## amorphous Ta$_2$O$_5$ surface with an OH density of 4.7 nm⁻², reaction O-H* + O-AlEt2* → (O)2AlEt* + C2H6 (later ligand exchange; following O-H* + AlEt3 → O-AlEt2* + C2H6; the grafted Al is bonded to one O and one OH of the surface), surface cell area 1.27 nm²
rev-vdW-DF2//r²SCAN+rVV10 results
remark: r2SCAN+rVV10 missed its lab check on barriers; one patch of a glass that a learned potential made
activation barrier: 0.96 eV
reverse barrier from the adsorbed products: 1.63 eV

## 4H-SiC (P63mc) with V on 2.78% of the C sites (1.3×10²¹ cm⁻³), periodic array of neutral dopants, site beside 4 Si (hexagonal), at the undoped r2SCAN lattice, site symmetry m, no spin-orbit coupling
TASK on r²SCAN geometries results
remark: not checked against measurements; another form is close in energy, and other methods may prefer it
calculated average energy of the lowest minority-spin dopant band in the gap above the VB edge: 0.68 eV
calculated lowest minority-spin in-gap impurity band, lower edge relative to the valence band maximum: 0.61 eV
calculated top of the lowest minority-spin impurity band in the gap above the valence band edge: 0.73 eV
occupancy of the lowest minority-spin impurity band in the band gap: 100 %
vanadium share of the lowest minority-spin impurity-derived band in the band gap: 43 %
share of the lowest minority-spin intragap impurity band carried by the host atoms adjacent to the V dopant: 24 %

## a Si dangling bond (backed by three N) with added H near the interface of Si3N4 on GaN(1-100), 4.5 Å into the amorphous Si3N4 from interface 1
HSE06 results
remark: one site in one model; a lower structure may be missing; not checked against measurements
passivation reaction energy relative to H$_2$ molecules, with the Fermi level at GaN midgap (negative if exothermic): 0.07 eV

## antipolar orthorhombic (Pbca) ZrO2 with La on 12.5% of the cation sites and compensating vacancies on 3.12% of the O sites, clamped to the polar phase's (001) plane at +2% biaxial strain, in its own lowest orientation, one quasi-random Zr28La4O62 cell
LDA results
remark: not checked against measurements; the polar phase is strongly distorted
relative energy with respect to the ferroelectric Pca2_1 film: -6.0 meV per formula unit

## ordered inverse spinel Zn$_2$SnO$_4$ (P4$_1$22), P substitutional on Sn, atoms exchanged with reservoirs of the pure elements
HSE06 results
remark: not checked against measurements
defect formation energy E^f for a mid-gap Fermi level: -1.27 eV
thermodynamically stable charge state at E$_F$ = E$_{VBM}$ + E$_g$/2: 1 e
defect formation energy at the valence band maximum (q = +1): -2.92 eV

## zinc-blende Si$_{0.5}$Ge$_{0.5}$ (F$\bar{4}$3m), Cd substitutional on Si, an ordered alloy, charge 0, spin 1, about C3v symmetry, nucleus: Ge with 4 Si at 2.40 to 2.41 Å, 3.81 Å from the atom with the most spin, mean of 6 alike
r²SCAN on HSE06 geometries results
remark: the ground state is unsure; probably depends on the cell's size; the isotropic part lacks core polarization
a$_{iso}$(⁷³Ge): -2.92 MHz
uniaxial part (A∥ − A$_{iso}$)/2 of the Ge-73 hyperfine tensor: -1.00 MHz

## ordered Hf$_{0.5}$Zr$_{0.5}$O$_2$ (Pc), W–Y complex (W$_{Hf}$–Y$_{Hf}$), polar orthorhombic phase, Hf and Zr in alternate (001) planes, charge 0, spin 1/2, about C1 symmetry, nucleus: W with 7 O at 1.89 to 2.25 Å, part of the defect and with the most spin
r²SCAN on HSE06 geometries results
remark: transition-metal guests' couplings missed their lab check; the orbital term is left out, and may be large; the isotropic part lacks core polarization; in a test radical the isotropic part was over 25% off the all-electron value
axial hyperfine parameter b for ¹⁸³W (with A∥ = a + 2b): -29.1 MHz

## one rhodium atom incorporated on the aluminum sublattice of Al$_3$Sc at 2.5 Å below the Al/Sc-terminated (111) face
rev-vdW-DF2 results
Rh z-coordinate relative to the top atoms of the clean slab (positive towards vacuum): -2.53 Å
off-site displacement of Rh: 0.09 Å
shortest d(Rh–Al): 2.78 Å
shortest d(Rh–Sc): 2.86 Å
Bader net atomic charge Q(Rh): -2.01 e
maximal displacement magnitude among host atoms: 0.16 Å

## homogeneous gas-phase protolytic reaction between W(OH)Br4 and H2O producing W(OH)2Br3 and HBr
PBE0-D3(BJ)//ωB97X-D3(BJ) results
remark: the same calculation in ωB97M-V missed its lab check on activation energies; strong spin-orbit coupling is left out
activation enthalpy ΔH‡ at 298 K for the doublet pathway from isolated reactants: 2.5 kJ/mol

## clean InP(110), reaction Sb(CH3)3(g) → Sb(CH3)2* + CH3* (dissociative adsorption; Sb(CH3)2 goes to the P atom and CH3 to the In atom) at two top atoms that face each other across a trough (bare In and bare P), 1.47 nm² cell
r²SCAN+rVV10 results
remark: charges from the smooth valence density
Bader charge summed over the atoms from the gas phase, transition state: 0.02 e
adsorbed-product Bader charge summed over the atoms from the gas: -0.06 e

## bare Mo(110), C atom (in C6H6N; bonded to H and 2 C, and to Mo of the surface; C-C 1.43 to 1.45 Å, C-surface Mo 2.39 Å) of the adsorbed product of the step aniline → NHPh* + H* (aniline dissociates at a bond to H), coverage 0.89 per nm²
r²SCAN ΔSCF on r²SCAN+rVV10 geometries results
remark: not checked against measurements; the product may have lower forms
core-level C 1s binding-energy shift (relative to C bonded to H and 2 C in gaseous aniline, C-C 1.39 to 1.40 Å, after adding the adsorbate-free surface's work function): -0.71 eV
initial-state part of the C 1s shift (relative to C bonded to H and 2 C in gaseous aniline, C-C 1.39 to 1.40 Å, after adding the adsorbate-free surface's work function): 2.13 eV
final-state (screening) part of the C 1s shift (relative to C bonded to H and 2 C in gaseous aniline, C-C 1.39 to 1.40 Å, after adding the adsorbate-free surface's work function): -2.84 eV

## Y at the Cu(111)/β-Si$_3$N$_4$(0001) coincidence interface, areal solute density 1/0.50 nm⁻², commensurate 9:1 surface cells, θ = 0°, ε(Si$_3$N$_4$) = -0.3%, -0.3%
r²SCAN results
remark: not checked against measurements; an idealized interface, with no sites tried inside the Si3N4; may not be fully relaxed; the conductor would break within itself first; the fracture surfaces are metastable; includes a transfer of charge that parted faces wouldn't have
free-surface segregation energy of a solute from a substitutional site in bulk Cu to the Si$_3$N$_4$ fracture surface (negative if bound): -3.94 eV

## monoclinic Ga$_2$O$_3$, Cl–Li complex (Cl$_{O}$–Li$_{Ga}$), charge 0, spin 1/2, on the Ga site with 4 O at a mean 1.84 Å and the O site with 3 Ga at a mean 1.91 Å, about C1 symmetry, nucleus: Cl with 1 Li at 2.27 Å and 2 Ga at 2.33 to 2.35 Å, part of the defect, 3.01 Å from the atom with the most spin
PBEsol on HSE06 geometries results
remark: the isotropic part lacks core polarization; in a test radical the isotropic part was over 25% off the all-electron value
isotropic hyperfine parameter A$_{iso}$ of chlorine-35: 2.62 MHz
axial part b of the chlorine-35 hyperfine interaction (where A∥ = a + 2b): 4.65 MHz

## a-In–Ga–Zn–O with cation ratio In:Ga:Zn = 1:3:2, O atom (bonded to 1 In and 2 Ga; 3.26 Å from the defect) at an O vacancy with one H 3.6 Å away (charge -1; as H on metal; the missing O was bonded to 1 Ga and 3 Zn; the metals nearest to the vacant site are Zn at 1.2 Å, Ga at 1.6 Å, Zn at 2.4 Å, Ga at 3.0 Å and Ga at 3.5 Å)
r²SCAN results
remark: not checked against measurements; a learned potential made the glass; metals trap two of the electrons, and in HSE06 such forms are almost never as stable as charge +1; without the cell's charged background, about 0.2 eV higher per unit of positive charge; with the core hole its sign may differ
O 1s binding energy shift without final-state effects, relative to the O average in the defect-free film: -0.03 eV
O 1s BE shift (initial state only, same atom, defective minus pristine): 0.16 eV

## hydroxylated monoclinic ZrO2(-111), with 4.5 bridging OH per nm², reaction O-Ti(NMe2)3* + H2O → O-Ti(NMe2)2(OH)* + HNMe2 (co-reactant's ligand exchange; following O-H* + Ti(NMe2)4 → O-Ti(NMe2)3* + HNMe2; the grafted Ti is bonded to two O of the surface), 1.33 nm² cell
HSE06-D3(BJ)//r²SCAN+rVV10 results
remark: r2SCAN+rVV10 missed its lab check on barriers; a higher saddle may lie on the way; a lower path may exist; the barrier may be largely the molecule's release from another site
intrinsic activation energy (adsorbed state to transition state): 1.48 eV
E(TS) − E(separated reactants): 0.36 eV
reverse barrier from the adsorbed products: 0.66 eV

## gaseous Ru(C6H6)(chd), name: (benzene)(1,3-cyclohexadiene)ruthenium
G0W0@ωB97X-D3(BJ)//ωB97X-D3(BJ) results
remark: not checked against measurements
negative of the energy of occupied level 13 relative to vacuum, counted from the highest, degenerate levels grouped: 13.7 eV
negative of the energy of occupied level 14 relative to vacuum, counted from the highest, degenerate levels grouped: 14.9 eV
negative of the energy of occupied level 15 relative to vacuum, counted from the highest, degenerate levels grouped: 15.1 eV
negative of the energy of occupied level 16 relative to vacuum, counted from the highest, degenerate levels grouped: 15.2 eV
negative of the energy of occupied level 17 relative to vacuum, counted from the highest, degenerate levels grouped: 15.8 eV
negative of the energy of occupied level 18 relative to vacuum, counted from the highest, degenerate levels grouped: 16.2 eV

## LiRh$_3$ (Imm2)
RPBE results
remark: not checked against measurements
total Fermi surface area, summed over both spins: 45.4 Å⁻²
average Fermi velocity: 5.09 ×10⁵ m/s
N(E$_F$): 0.933 states/(eV atom)

## an adlayer of ZrCp on Al-terminated D023-ZrAl3(110), 1.47 nm² cell
r²SCAN+rVV10//rev-vdW-DF2 results
remark: not checked against measurements; a forced packing, past saturation
average formation energy per adsorbate at a coverage of 4.8 nm⁻², relative to bulk Zr and gas-phase CH$_4$ and H$_2$: 4.99 eV

## gaseous Ta(NtBu)(NMe2), name: (tert-butylimido)(dimethylamido)tantalum
G0W0@ωB97X-D3(BJ)//ωB97X-D3(BJ) results
remark: not checked against measurements
negative of the energy of occupied level 13 relative to vacuum, counted from the highest, degenerate levels grouped: 15.6 eV
negative of the energy of occupied level 14 relative to vacuum, counted from the highest, degenerate levels grouped: 15.9 eV
negative of the energy of occupied level 15 relative to vacuum, counted from the highest, degenerate levels grouped: 16.2 eV
negative of the energy of occupied level 16 relative to vacuum, counted from the highest, degenerate levels grouped: 17.4 eV
negative of the energy of occupied level 17 relative to vacuum, counted from the highest, degenerate levels grouped: 20.4 eV
negative of the energy of occupied level 18 relative to vacuum, counted from the highest, degenerate levels grouped: 22.1 eV

## clean NiAl(110) surface, Nb atom (bonded to 5 Cl, and to Ni of the surface) of intact adsorbed NbCl5, coverage 1.08 × 10¹⁴ cm⁻²
RPBE ΔSCF on r²SCAN+rVV10 geometries results
remark: not checked against measurements; about the mean of a spin-split line; less sure for a transition metal in a compound
XPS chemical shift of Nb 3d5/2 vs. Nb bonded to 5 Cl in NbCl$_5$(g) (adsorbate-free surface work function added): -5.52 eV

## SiO2 on Si(001) under 1.5% biaxial compression, O atom (bonded to 2 Si at 1.60 to 1.62 Å with an angle of 146°; 3.3 Å from the defect's centre; 4.3 Å into the amorphous SiO2 from the other interface) at interstitial H (charge -1; 5.1 Å into the amorphous SiO2 from the interface) in a stack
r²SCAN ΔSCF on HSE06 geometries results
remark: atoms' shifts narrowly missed their lab check; one small model of the interface
O 1s core-level shift (CLS) referenced to the same atom in the defect-free cell: -0.84 eV

## non-crystalline In-Ga oxide of metal composition In:Ga = 1:5, O atom (bonded to 1 In and 2 Ga; 2.96 Å from the defect) at an O vacancy holding one H (charge +1; as H on metal; the missing O was bonded to 3 Ga; nearest metals Ga at 1.9 Å, Ga at 2.1 Å, Ga at 2.4 Å, Ga at 3.4 Å and Ga at 3.6 Å)
r²SCAN results
remark: such values missed their lab check; a learned potential made the glass; includes a lasting rearrangement of the glass
¹⁷O C_Q: 4.23 MHz
electric-field-gradient (EFG) asymmetry η: 0.15

## β-Si3N4 (P63/m), Tc on Si's site, net spin 2 μB at charge +1 and 1 μB at charge 0
HSE06 results
remark: such barriers missed their lab check, and real ones can be far lower
classical hole trapping barrier from configuration-coordinate potential energy curves, defect charge 0 before capture: 0.53 eV
nonradiative hole capture barrier in the Marcus approximation, charge state 0 before capture: 0.49 eV

## clean amorphous Al$_2$O$_3$ surface, N atom (bonded to 2 C and Si, and to Al of the surface) of intact adsorbed SiMe3(NMe2), coverage 0.90 × 10¹⁴ cm⁻²
PBEsol ΔSCF on r²SCAN+rVV10 geometries results
remark: not checked against measurements; one small patch, and a learned potential made the glass; at best metastable, as a reacted form is lower
N 1s core-level shift (CLS) from the N site with 2 C and one Si as nearest neighbors in an isolated DMATMS molecule: 1.71 eV